Fe3Ni2 (C2/m)
functional: DFT-HSE06
density of states within about 0.2 eV of the Fermi level: 0.348 states/eV per atom
spin polarisation near the Fermi level: -34.67 %
largest spin moment on one atom: 3.143 μB
measured: Fe0.6Ni0.4 (alloy, Fm-3m): ordered moment 2.44 μB (polycrystal, for Fe, 298 K, disordered, neutron scattering)

AlN3Sc2 (Immm)
functional: DFT-r2SCAN
energy of formation: -1.9 eV/atom

Al5CuLa (P4/mmm)
functional: SCAN+rVV10
energy of formation: -0.2 eV/atom

LaRh2Zn3 (P6/mmm), -1% uniaxial strain along [1-100]
functional: PBEsol+DMFT
largest lasting moment of a d shell in the paramagnet: 0.046 μB
largest instantaneous moment of a d shell: 1.072 μB
mass enhancement of the quasiparticles: 1.054

F4La2S2Sr (I4/mmm), -0.5% equibiaxial strain in (001)
functional: DFT-PBEsol
lowest optical phonon at the zone centre (negative if imaginary): 72.77 cm⁻¹

Br6GeK2Pb (R3)
functional: PET-MAD-S 1.6 (machine-learned potential)
volume: 36 Å³/atom

Br5ClCs2V2 (Amm2)
functional: DFT-HSE06
remark: not the ground state
energy of formation: -1.8 eV/atom

Ba2BiNa2Sb (P-4m2)
functional: r2SCAN+D3(BJ)-ATM
energy of formation: -0.9 eV/atom

Al6Mg2Zn (C2/m)
functional: HISS
calculated band gap: 0.0 eV

Cd3SSe4Zn2 (Imm2)
functional: optB88-vdW
calculated band gap: 0.7 eV

Hf3S8Zr (P2/m)
functional: DFT-HSE06
density: 5.532 g/cm³
mean distance to the nearest neighbour: 2.507 Å
lattice constant a: 6.223 Å
lattice constant b: 3.686 Å
lattice constant c: 11.56 Å
β of the conventional cell: 90.03 °

ZnInGaSe2STe (P1)
functional: PBEsol+U
calculated smallest direct gap: 1.160 eV